{"compound": "magnesium cobalt silicide MgCo₂Si", "space_group": "P4/mmm, tetragonal", "system": "(100) surface, MgSi termination above 2 Co and, on the other side, 2 Co termination above MgSi", "method": "DFT (r2SCAN)", "mean surface energy γ [J/m2]": 2.43, "average isotropic surface stress (positive = tensile) [N/m]": 1.0}
{"compound": "Ti3Sn", "space_group": "Pm-3m", "system": "(110) surface, ending in TiSn over 2 Ti and, on the other side, ending in 2 Ti over TiSn", "method": "DFT (r2SCAN)", "mean surface energy γ [J/m2]": 1.78, "average isotropic surface stress (positive = tensile) [N/m]": 1.2}
{"compound": "zirconium iridium nitride Zr₄Ir₂N", "space_group": "Fd3̄m, cubic", "system": "(110) surface, Zr₃Ir₂N termination above Zr₂Ir and, on the other side, Zr₂Ir termination above ZrN", "method": "DFT (r2SCAN)", "mean surface energy γ [J/m2]": 2.16, "average isotropic surface stress (positive = tensile) [N/m]": 1.4}
{"compound": "manganese germanide Mn₂Ge", "space_group": "P6₃/mmc, hexagonal", "system": "(101̄0) surface, MnGe termination above 2 Mn", "method": "DFT (r2SCAN)", "mean surface energy γ [J/m2]": 1.26, "average isotropic surface stress (positive = tensile) [N/m]": 2.4}